DFT results

[r²SCAN] wz-ZnO:Na,B with 8.33% Na and 8.33% B as percentages of all cation sites, stress-free, Zn40Na4B4O48 SQS supercell, one configuration (remark: not checked against measurements): kt² = 10.6 %
[LDA] wurtzite-type GaN containing 2.08 at.% substitutional phosphorus on an anion basis, fully relaxed Ga48PN47 supercell (remark: not checked against measurements): kt² = 1.5 %